Calculated properties

Calculations on loss of a C atom from CCO* to the Mo(111) surface, leaving CO* + C* with r2SCAN+rVV10//rev-vdW-DF2 (remark: the same calculation in rev-vdW-DF2 missed its lab check) yield an activation barrier relative to the adsorbed reactant of 0.75 eV.
With r2SCAN+rVV10//rev-vdW-DF2, we obtain for the reaction RuO3(OH)* → RuO3* + OH* on Ru(10-15) (remark: the same calculation in rev-vdW-DF2 missed its lab check) an activation barrier relative to the adsorbed reactant of 0.30 eV.
Calculations on CH3CH2CH2* dissociation to CH3CH2CH* and H* on C54-phase TiSi2(131) with mixed Si/Ti termination (indexed with a < b < c) with optB88-vdW//rev-vdW-DF2 (remark: the same calculation in rev-vdW-DF2 missed its lab check) yield an activation barrier relative to the adsorbed reactant of 0.78 eV.
Calculations on ring-opening reaction of cyclo[C(CHC)CHCHCHCH]* to adsorbed CHCHCHCHCCHC over Rh(111) with rev-vdW-DF2 (remark: this method missed its lab check) yield an activation barrier relative to the adsorbed reactant of 1.13 eV.
With RPBE//rev-vdW-DF2, we obtain for the reaction B2* → 2 B* on Al-terminated θ-CuAl2(001) (remark: the saddle has no imaginary mode on a rigid slab; the surface itself rearranges; the barrier may be too low, as DFT didn't follow the whole path) an activation barrier relative to the adsorbed reactant of 1.02 eV.
With r2SCAN+rVV10//rev-vdW-DF2, we obtain for the elementary step CH3NHCH2* + * → CH3NHCH* + H* on CoSi2(111) with Si termination (remark: the same calculation in rev-vdW-DF2 missed its lab check) an activation barrier relative to the adsorbed reactant of 0.59 eV.
With rev-vdW-DF2, we obtain for the reaction AlCl* → Al* + Cl* on Al/Rh-terminated RhAl(110) (remark: this method missed its lab check) an activation barrier relative to the adsorbed reactant of 0.94 eV and a TS energy vs. gas-phase reactant of -2.09 eV.
With RPBE//rev-vdW-DF2, we obtain for AlH2(N(CH3)2)* → AlH2* + N(CH3)2* on Al/Ni-terminated NiAl(110) an activation barrier relative to the adsorbed reactant of 1.14 eV and a TS energy vs. gas-phase reactant of -0.24 eV.
Calculations on the reaction cyclo[CH2CH2CHCHCH]* → CpH* + H* on Si-terminated hexagonal MoSi2(10-11) with RPBE//rev-vdW-DF2 yield an activation barrier relative to the adsorbed reactant of 0.90 eV.
Calculations on the CHNH2* → NH2* + CH* step on ruthenium/silicon-terminated CsCl-type RuSi(110) with optB88-vdW//rev-vdW-DF2 (remark: the same calculation in rev-vdW-DF2 missed its lab check) yield an activation barrier relative to the adsorbed reactant of 1.27 eV.
With RPBE//rev-vdW-DF2, we obtain for the reaction HCl* → Cl* + H* on Co/Si-terminated CoSi(100) precovered with 8.5 Cl per nm² (1.17 nm² cell) (remark: the surface itself rearranges) an activation barrier relative to the adsorbed reactant of 1.41 eV and a TS energy vs. gas-phase reactant of 1.46 eV.
Calculations on C2H2(ads) → 2 CH(ads) on NiSi(111) with Ni/Si termination with r2SCAN+rVV10//rev-vdW-DF2 (remark: the same calculation in rev-vdW-DF2 missed its lab check) yield an activation barrier relative to the adsorbed reactant of 1.74 eV and a TS energy vs. gas-phase reactant of -1.43 eV.
With optB88-vdW//rev-vdW-DF2, we obtain for the reaction Ti(CH3CH(CH3)O)* → Ti* + CH3CH(CH3)O* on Al-terminated γ-TiAl(110) (remark: the same calculation in rev-vdW-DF2 missed its lab check) an activation barrier relative to the adsorbed reactant of 1.05 eV.
Calculations on the reaction Rh(C2H4)2(Cp)* → Rh(cyclo[CCHCHCHCH])(C2H4)2* + H* on Si-terminated MnP-type RhSi(011) (axes b < a < c) with RPBE//rev-vdW-DF2 (remark: the reactant is unbound in this method, so this means little) yield an activation barrier relative to the adsorbed reactant of 0.65 eV.
Calculations on the reaction Al(CH3)(Cp)* → Al(CH3)* + (Cp)* on Al/Co-terminated CoAl(110) with r2SCAN+rVV10//rev-vdW-DF2 (remark: the same calculation in rev-vdW-DF2 missed its lab check; the energy of spin polarization is rev-vdW-DF2's; the slab's lower magnetic state isn't used) yield an activation barrier relative to the adsorbed reactant of 0.62 eV.
With rev-vdW-DF2, we obtain for the reaction P2* → 2 P* on Ni-terminated δ-Ni2Si(100) (axes b < a < c) (remark: this method missed its lab check; the saddle has no imaginary mode on a rigid slab; the barrier may be too low, as DFT didn't follow the whole path) an activation barrier relative to the adsorbed reactant of 0.25 eV.
With optB88-vdW//rev-vdW-DF2, we obtain for Ta(NH)I4* → TaNI4* + H* on the N-terminated ε-TaN(10-11) surface (remark: the same calculation in rev-vdW-DF2 missed its lab check; only an estimate, as no saddle converged; further bonds break past the saddle) an activation barrier relative to the adsorbed reactant of 0.75 eV.
With RPBE//rev-vdW-DF2, we obtain for the elementary step SiI2CH3* + * → SiICH3* + I* on TaSi2(10-12) with Si termination an activation barrier relative to the adsorbed reactant of 0.14 eV.
With rev-vdW-DF2, we obtain for Ti(CH3)* → Ti* + CH3* on the Al-terminated (110) surface of Al3Ti (remark: this method missed its lab check) an activation barrier relative to the adsorbed reactant of 0.93 eV.
Calculations on the reaction Mo(N(CH3)2)4(NH)* → Mo(HN(CH3)2)(N(CH3)2)3N* on Mo/N-terminated β-Mo2N(001) with rev-vdW-DF2 (remark: this method missed its lab check) yield an activation barrier relative to the adsorbed reactant of 1.50 eV.
With r2SCAN+rVV10//rev-vdW-DF2, we obtain for the reaction CH2* → CH* + H* on N/Ti-terminated TiN(100) (remark: the same calculation in rev-vdW-DF2 missed its lab check) an activation barrier relative to the adsorbed reactant of 1.05 eV.
Calculations on bond scission in adsorbed SiCl2OC(CH3)(CHC(CH3)(O)) yielding the adsorbates SiClOC(CH3)(CHC(CH3)(O)) and Cl on the Si-terminated (011) facet of IrSi (cell edges b < a < c) with optB88-vdW//rev-vdW-DF2 (remark: the same calculation in rev-vdW-DF2 missed its lab check) yield an activation barrier relative to the adsorbed reactant of 0.17 eV.
With r2SCAN+rVV10//rev-vdW-DF2, we obtain for CH2C(O)O(a) → CHC(O)O(a) + H(a) on the Ir(111) facet (remark: the same calculation in rev-vdW-DF2 missed its lab check) an activation barrier relative to the adsorbed reactant of 0.77 eV.
Calculations on the reaction iPr-amd* → CH3CH(CH2)NC(CH3)NCH(CH3)CH3* + H* on Co(0001) (iPr-amd: N,N'-diisopropylacetamidinate) with rev-vdW-DF2 (remark: this method missed its lab check) yield an activation barrier relative to the adsorbed reactant of 0.77 eV.
With optB88-vdW//rev-vdW-DF2, we obtain for the reaction Ti(N(CH3)2)2(Cp)* → Ti(N(CH3)2)2* + (Cp)* on Si-terminated TiSi(210) (axes b < c < a) (remark: the same calculation in rev-vdW-DF2 missed its lab check; the saddle has no imaginary mode on a rigid slab; the surface itself rearranges; DFT didn't follow the whole path) an activation barrier relative to the adsorbed reactant of 0.80 eV.
With rev-vdW-DF2, we obtain for the reaction MoH2(cyclo[CCHCHCHCH])(Cp)* → MoH2(Cp)* + cyclo[CCHCHCHCH]* on Si-terminated Mo3Si(110) (remark: this method missed its lab check) an activation barrier relative to the adsorbed reactant of 0.80 eV.
With r2SCAN+rVV10//rev-vdW-DF2, we obtain for the elementary step SiHCH3* + * → SiCH3* + H* on NbSi2(10-12) with Si termination (remark: the same calculation in rev-vdW-DF2 missed its lab check) an activation barrier relative to the adsorbed reactant of 0.03 eV.
Calculations on the reaction CH2CH* → CH2C* + H* on Ni(111) with RPBE//rev-vdW-DF2 yield an activation barrier relative to the adsorbed reactant of 0.34 eV.